Calculated properties

At the PBEsol, Reuss's bound at 300 K level, rhombohedral N2 Ti1 Yb1 [R-3m, No. 166] shows a Reuss bulk modulus at 300 K by PBEsol of 211 GPa. At the PBEsol, Reuss's bound at 300 K level, YRu2P2 [I4/mmm] shows a Reuss bulk modulus at 300 K by PBEsol of 170.6 GPa. At the PBEsol, Reuss's bound at 300 K level, hexagonal N2 Ta1 Zr1 [P6_3/mmc, No. 194] shows a Reuss bulk modulus at 300 K by PBEsol of 301 GPa. At the PBEsol, Reuss's bound at 300 K level, tetragonal Bi2 Na1 Pb1 [P4/mmm, No. 123] shows a Reuss bulk modulus at 300 K by PBEsol of 38 GPa. According to PBEsol, Reuss's bound at 300 K, orthorhombic B2 Ru2 Y1 [Fddd, No. 70] has a Reuss bulk modulus at 300 K by PBEsol of 186.7 GPa. At the PBEsol, Reuss's bound at 300 K level, trigonal Y3PaC2H4 [P-3m1, No. 164] shows a Reuss bulk modulus at 300 K by PBEsol of 112 GPa. According to PBEsol, Reuss's bound at 300 K, hexagonal Hf1 Zr2 [P6/mmm, No. 191] has a Reuss bulk modulus at 300 K by PBEsol of 105 GPa. At the PBEsol, Reuss's bound at 300 K level, CoAl3O6 [R3] shows a Reuss bulk modulus at 300 K by PBEsol of 238 GPa. At the PBEsol, Reuss's bound at 300 K level, monoclinic La1 Ru1 Si2 [P2_1/m, No. 11] shows a Reuss bulk modulus at 300 K by PBEsol of 124.3 GPa. At the PBEsol, Reuss's bound at 300 K level, tetragonal Ba2 Bi1 Na1 O1 [P4/mmm, No. 123] shows a Reuss bulk modulus at 300 K by PBEsol of 38 GPa. At the PBEsol, Reuss's bound at 300 K level, ScB2C2 [Pmc21] shows a Reuss bulk modulus at 300 K by PBEsol of 167.6 GPa. At the PBEsol, Reuss's bound at 300 K level, orthorhombic N4 Na1 Ti1 Zr2 [Cmmm, No. 65] shows a Reuss bulk modulus at 300 K by PBEsol of 214.3 GPa. According to PBEsol, Reuss's bound at 300 K, hexagonal Ga3 H1 Mo2 Ti3 [P6_3/mcm, No. 193] has a Reuss bulk modulus at 300 K by PBEsol of 161.1 GPa. At the PBEsol, Reuss's bound at 300 K level, rhombohedral Al4 N5 Zr1 [R3m, No. 160] shows a Reuss bulk modulus at 300 K by PBEsol of 199.5 GPa. At the PBEsol, Reuss's bound at 300 K level, CaIrIn4 [Pmma] shows a Reuss bulk modulus at 300 K by PBEsol of 68.8 GPa. At the PBEsol, Reuss's bound at 300 K level, hexagonal aluminum diboride [P6/mmm, No. 191] shows a Reuss bulk modulus at 300 K by PBEsol of 174 GPa. In experiments on it, the bulk modulus is 170 GPa. At the PBEsol, Reuss's bound at 300 K level, cubic C3 N1 Ti4 [Pm-3m, No. 221] shows a Reuss bulk modulus at 300 K by PBEsol of 267.5 GPa. At the PBEsol, Reuss's bound at 300 K level, tetragonal Ag4 Cu1 Dy1 Mg4 [P4mm, No. 99] shows a Reuss bulk modulus at 300 K by PBEsol of 65.5 GPa. At the PBEsol, Reuss's bound at 300 K level, AuCu3-type TmTl3 shows a Reuss bulk modulus at 300 K by PBEsol of 52 GPa. According to PBEsol, Reuss's bound at 300 K, rhombohedral Rh2 Te3 [R-3, No. 148] has a Reuss bulk modulus at 300 K by PBEsol of 76 GPa. According to PBEsol, Reuss's bound at 300 K, tetragonal Cd4 Pt2 Sr1 [P4_2/mnm, No. 136] has a Reuss bulk modulus at 300 K by PBEsol of 77.6 GPa. At the PBEsol, Reuss's bound at 300 K level, trigonal Bi2 Na3 Nd1 [P-3m1, No. 164] shows a Reuss bulk modulus at 300 K by PBEsol of 29 GPa. According to PBEsol, Reuss's bound at 300 K, cubic Ca4 Ge6 Pd7 [Im-3m, No. 229] has a Reuss bulk modulus at 300 K by PBEsol of 83.5 GPa. At the PBEsol, Reuss's bound at 300 K level, TaSb2 [C2/m] shows a Reuss bulk modulus at 300 K by PBEsol of 108 GPa. When it is measured, the bulk modulus is 131.2 GPa (monoclinic, third-order Birch-Murnaghan fit, high-pressure synchrotron XRD).